Computed values

Compound & Case & Functional & Remark & Result \\
\hline
Sb substituted at the Zr position in non-crystalline Ni50Zr50 & site-averaged & RPBE on r2SCAN geometries & not checked against measurements; a learned potential made the glass; only 2 sites gave a value; sites were chosen for an easy hop of the host's atom & E_bind to an adjacent Zr vacancy (> 0 for attraction) 0.08 eV; ΔE‡ for the hop into a neighboring Zr vacancy 0.32 eV \\
Zn substituted at the Zr position in non-crystalline ZrB2 & site-averaged & r²SCAN & not checked against measurements; a learned potential made the glass; some hops differ from the host atom's; sites were chosen for an easy hop of the host's atom & E_bind to an adjacent Zr vacancy (> 0 for attraction) 0.32 eV \\